[DFT-r2SCAN] La2Si [P-62m]: magnetic moment = 0.0 μB per atom
[r²SCAN+rVV10] CsIn4As3Se2 [P42/mmc]: modulus of rigidity (G) = 22 GPa, E = 56 GPa
[DFT-r2SCAN] BaSi2S5 [Fd-3m]: density ρ = 2.89 g/cm³, ΔE vs. competing phases = -25 meV/atom, crystal binding energy relative to isolated atoms = 4.55 eV atom⁻¹
[DFT-r2SCAN] La2NiGeO6 [R-3]: atomic volume = 12 Å^3/atom
[r²SCANh] Ga15HfSn7IrO40 [P1]: formation enthalpy = -2.0 eV atom⁻¹
[r²SCAN+rVV10] Bi2HfS5 [Pnma]: density ρ = 7.26 g/cm³, crystal binding energy relative to isolated atoms = 4.33 eV atom⁻¹
[DFT-r2SCAN] Ti5C4Bi [P6_3/mmc]: density ρ = 6.68 g/cm³, crystal binding energy relative to isolated atoms = 6.43 eV atom⁻¹, DOS(EF) = 0.41 per eV per atom
[HSE06+D3] Ca4Cd5O8(OH)F [P-3m1]: magnetic moment = 0.0 μB per atom
[DFT-r2SCAN] Cu5Mo4O12 [C2/m] (remark: the magnetic order is undecided): maximum magnetic moment on an individual atom = 0.43 μB, magnetization = 0.13 T, absolute DOS spin polarization at EF = 93 %, energy advantage of parallel spin alignment over the best alternative arrangement = 1 meV per magnetic atom
[DFT-HSE06] vysotskite (PdS) [P42/m]: computed smallest direct gap = 1.10 eV, computed band gap in the presence of spin-orbit coupling = 0.89 eV, density ρ = 6.68 g/cm³, ΔE vs. competing phases = 18 meV/atom; vs observed: band gap = 1.6 eV, band gap = 1.6 eV (approximate, n-type), density = 6.6 g/cm³ (298 K)
[DFT-r2SCAN] GaAl3N4 [P3m1]: density ρ = 4.03 g/cm³, ΔE vs. competing phases = 6 meV/atom, crystal binding energy relative to isolated atoms = 5.48 eV atom⁻¹
[DFT-r2SCAN] Th3Sb2F6 [P-62m]: r2SCAN-calculated ε_inf = 7.99
[DFT-r2SCAN] CeHf3O8 [P1], (1-11) surface (remark: may be polar): surface energy γ = 1.4 J/m2
[DFT-PBEsol] YNi2Zn3 [P6/mmm]: magnetic moment = 0.0 μB per atom
[DFT-r2SCAN] OsTaO6 [Fm-3m]: modulus of rigidity (G) = 119 GPa, E = 307 GPa
[HSE06, as a correction to r²SCAN] Ra3Mo2O9 [R-3c], (01-12) surface plane, against: GaAs: HSE06 ionization potential = 6.71 eV, HSE06 electron affinity = 2.37 eV
[DFT-r2SCAN] Ba2PtO2 [I4/mmm]: formation enthalpy = -2.2 eV atom⁻¹
[the study of a defect in HSE06 (with r²SCAN+rVV10's lattice and size correction)] B4As3S4 [P-3], H_i center: HSE06 donor ionization energy = 0.94 eV, acceptor transition level of the defect above the valence band maximum (HSE06) = 1.10 eV, HSE06 energy separation between the deepest defect level and the nearest band edge = 0.94 eV, HSE06 ΔE_form(H_i, q = +1) at the top of the valence band with the chemical potential taken from H2 gas = 0.98 eV
[PET-MAD, on structures that it relaxed and DFT didn't] Ni25RhPt5AuGe30BAs [Pm], (011) surface (remark: on the Ge6BAs side of (011), O next to B, H to Pt): MLIP activation barrier Ea for H2O dissociation from the gas phase at MLIP-optimized geometries = 0.03 eV, dissociation barrier of adsorbed H2O (MLIP, on MLIP-relaxed structures) = 0.37 eV, transition-state energy for H2O dissociation (MLIP energies and geometries) = 0.03 eV
[r²SCAN+U] InCrO3 [Pnma], (121) surface: ionisation energy = 5.5 eV
[r²SCAN+rVV10] AgIn3Sb2Te2 [P-4m2]: density ρ = 5.79 g/cm³, ΔE vs. competing phases = 12 meV/atom, crystal binding energy relative to isolated atoms = 2.97 eV atom⁻¹
[DFT-r2SCAN] YCuO3 [C2/m], no spin: formation enthalpy = -2.3 eV atom⁻¹
[DFT-r2SCAN] KInO2 [P6_3/mmc]: modulus of rigidity (G) = 53 GPa, E = 134 GPa
[DFT-HSE06] InGeO3 [P-31m]: computed electronic band gap = 2.7 eV